DFT results

At the r²SCAN level, W2CuCS2 (space group P3m1, No. 156) (in the Nb2CuCS2 lattice) shows a density of electronic states g(E) within roughly 0.2 eV on either side of the Fermi level of 0.441 states/eV per atom, a Drude plasma energy ħω_p averaged over directions of 3.157 eV, an ab-plane unscreened plasma frequency of 3.729 eV, a bare c-axis plasma frequency ω_p,c of 1.447 eV, a direction-averaged ρλ of 18.89 10⁻¹⁶ Ω m² and a ρλ figure of merit for basal-plane transport of 13.65 10⁻¹⁶ Ω m².
According to HSE, V3Ir (space group Fm-3m) has a density of electronic states g(E) within roughly 0.2 eV on either side of the Fermi level of 0.278 states/eV per atom and a mean Fermi velocity ⟨v_F⟩ of 3.055 10⁵ m/s.
According to r²SCAN+rVV10, beryllium silver lead telluride (BeAg2PbTe4) (space group I-42m, No. 121) has a density of electronic states g(E) within roughly 0.2 eV on either side of the Fermi level of 0.456 states/eV per atom.
According to TM, the Ca-Os-Al compound CaOs2Al3 (space group P4/mmm, No. 123) has a density of electronic states g(E) within roughly 0.2 eV on either side of the Fermi level of 0.694 states/eV per atom.
According to rMGGAC, the Co-Zn-Sn compound Co2ZnSn (space group Fm-3m, No. 225) (+2.4% (110) biaxial strain) (remark: doubtful: the run may have ended in a false, metastable or unconverged electronic or spin state) has a density of electronic states g(E) within roughly 0.2 eV on either side of the Fermi level of 0.560 states/eV per atom, a mean Fermi velocity ⟨v_F⟩ of 5.459 10⁵ m/s, a spin polarisation near the Fermi level of -28.88 % and a largest local spin magnetic moment μ_spin of 1.018 μB.
At the r²SCAN+D3(BJ) level, the Ca-Rh-Mg compound Ca2Rh3Mg (space group R-3m, No. 166) shows a density of electronic states g(E) within roughly 0.2 eV on either side of the Fermi level of 0.636 states/eV per atom.
According to GGA-PBEsol, the In-Nb-Cu compound InNbCu4 (space group F-43m, No. 216) has a density of electronic states g(E) within roughly 0.2 eV on either side of the Fermi level of 0.722 states/eV per atom, a spin polarisation near the Fermi level of 50.00 % and a largest local spin magnetic moment μ_spin of 1.022 μB.
According to rev-vdW-DF2, Sn3Si6C (space group Imm2, No. 44) (+2% (001) biaxial strain) has a density of electronic states g(E) within roughly 0.2 eV on either side of the Fermi level of 0.152 states/eV per atom, an elastic strain energy of 7.114 meV atom⁻¹ and a mean biaxial stress (tension positive) of 2.413 GPa.
At the DFT-LDA level, In2BiTe (space group R-3m) shows a density of electronic states g(E) within roughly 0.2 eV on either side of the Fermi level of 0.379 states/eV per atom, a mean Fermi velocity ⟨v_F⟩ of 9.803 10⁵ m/s, a G_Hill of 22.18 GPa, a Hill Young's modulus E_H of 58.46 GPa, a C11 of 81.19 GPa and a C12 of 35.30 GPa.
According to HSE12, the Ba-Au-Ga compound BaAu2Ga2 (space group I4/mmm, No. 139) (uniaxial strain ∥ [001]: +1.5%) has a density of electronic states g(E) within roughly 0.2 eV on either side of the Fermi level of 0.428 states/eV per atom, an elastic strain energy of 0.631 meV atom⁻¹ and a stress along the uniaxial loading direction (positive for tension) of 0.542 GPa.
According to GGA-PBEsol, hafnium titanium bismuth phosphide (Hf3TiBi2P2) (space group P3m1, No. 156) has a density of electronic states g(E) within roughly 0.2 eV on either side of the Fermi level of 0.286 states/eV per atom, a G_Hill of 68.29 GPa, a Hill Young's modulus E_H of 172.1 GPa, a C11 of 180.5 GPa, a C12 of 77.93 GPa and a C13 of 92.16 GPa.
According to SCAN, the Ba-Pt-Zn compound BaPt2Zn4 (space group I4/mmm, No. 139) has a density of electronic states g(E) within roughly 0.2 eV on either side of the Fermi level of 0.351 states/eV per atom.
According to DFT-LDA, the Zn-Ag compound ZnAg3 (space group Pm-3m, No. 221) has a density of electronic states g(E) within roughly 0.2 eV on either side of the Fermi level of 0.266 states/eV per atom and a mean Fermi velocity ⟨v_F⟩ of 12.25 10⁵ m/s.
According to HSE, Ti2VMoN2 (space group Imm2) (-3% uniaxial strain along [001]) has a density of electronic states g(E) within roughly 0.2 eV on either side of the Fermi level of 0.416 states/eV per atom, an elastic strain energy of 6.768 meV atom⁻¹ and a stress along the uniaxial loading direction (positive for tension) of -6.290 GPa.
At the BEEF-vdW level, the W-Mo-Pt-Al compound WMoPt2Al4 (space group Pmmm, No. 47) shows a density of electronic states g(E) within roughly 0.2 eV on either side of the Fermi level of 0.735 states/eV per atom.
According to DFT-LDA, HfPtCuIn (space group F-43m) has a density of electronic states g(E) within roughly 0.2 eV on either side of the Fermi level of 0.359 states/eV per atom and a mean Fermi velocity ⟨v_F⟩ of 4.703 10⁵ m/s.
At the r²SCAN level, the V-Ni compound VNi5 (space group P4/mmm, No. 123) shows a density of electronic states g(E) within roughly 0.2 eV on either side of the Fermi level of 1.075 states/eV per atom, a spin polarisation near the Fermi level of -48.24 % and a largest local spin magnetic moment μ_spin of 0.831 μB.
According to GGA-PBEsol, AgPdH3 (space group P63/mmc) (on the lattice of KPdH3) has a density of electronic states g(E) within roughly 0.2 eV on either side of the Fermi level of 0.115 states/eV per atom.
At the AM05 level, TiAl (space group Fd-3m) shows a density of electronic states g(E) within roughly 0.2 eV on either side of the Fermi level of 1.165 states/eV per atom, a mean Fermi velocity ⟨v_F⟩ of 2.742 10⁵ m/s, a spin polarisation near the Fermi level of -11.71 % and a largest local spin magnetic moment μ_spin of 0.927 μB.
At the rev-vdW-DF2 level, CsCl-type RuSi (space group Pm-3m, No. 221) shows a density of electronic states g(E) within roughly 0.2 eV on either side of the Fermi level of 0.119 states/eV per atom.
At the r²SCAN level, the Ti-Pt-In compound Ti6PtIn (space group Pm-3, No. 200) shows a density of electronic states g(E) within roughly 0.2 eV on either side of the Fermi level of 1.061 states/eV per atom.
At the r²SCAN+rVV10 level, In2SnPb (space group I-4m2) shows a density of electronic states g(E) within roughly 0.2 eV on either side of the Fermi level of 0.517 states/eV per atom.
According to TM, the Sr-Pd-Ag compound Sr2PdAg (space group P4/mmm, No. 123) has a density of electronic states g(E) within roughly 0.2 eV on either side of the Fermi level of 0.498 states/eV per atom and a mean Fermi velocity ⟨v_F⟩ of 5.656 10⁵ m/s.
At the TPSS level, the Ti-Hf-Ga-Al compound TiHfGaAl (space group Pmmm, No. 47) shows a density of electronic states g(E) within roughly 0.2 eV on either side of the Fermi level of 0.723 states/eV per atom and a mean Fermi velocity ⟨v_F⟩ of 4.378 10⁵ m/s.